Calculated properties

When the (11-20) face of Ru2PtNi in R3m (6.7 Å thick layer) is calculated with DFT-PBEsol, the calculated Eg is 0.00 eV.
When the (001) surface of BaTeS3 in Pnma (5.5 Å film) is calculated with DFT-PBEsol, the calculated Eg is 1.91 eV.
When AgInS2 in C2/m is calculated with DFT (r2SCAN), the calculated Eg is 1.42 eV. Experimentally, AgInS2 (tetragonal chalcopyrite, I-42d) has a band gap of 1.87 eV.
When Pt4Ni3Ga in I4/mmm is calculated with hybrid DFT (HSE06), the calculated Eg is 0.00 eV.
When RbCrSe2 in R3m is calculated with hybrid DFT (HSE06), the calculated Eg is 1.64 eV.
When the (010) face of Ni3Si4 in C2/m (3.6 Å thick layer) is calculated with hybrid DFT (HSE06), the calculated Eg is 0.00 eV.
When the (10-10) face of Hf2Co3Al in P63/mmc (8.7 Å thick layer) is calculated with hybrid DFT (HSE06), the calculated Eg is 0.00 eV.
When Ga2Al3BSb5As in Cm is calculated with hybrid DFT (HSE06), the calculated Eg is 0.72 eV.
When an atomically thin sheet of Mg3H4Si2O9 in P31m (1-layer-thick film) is calculated with HSE12, the calculated Eg is 5.24 eV.
We ran hybrid DFT (HSE06) on UCoP2 in P4/nmm and found that its calculated Eg is 0.00 eV.
When the (001) face of Ti2VGe6 in C222 (13.4 Å thick layer) is calculated with hybrid DFT (HSE06), the calculated Eg is 0.00 eV.
When the (11-20) surface of MgCdTe2 in R3m (6.9 Å film) is calculated with mBEEF, the calculated Eg is 2.36 eV.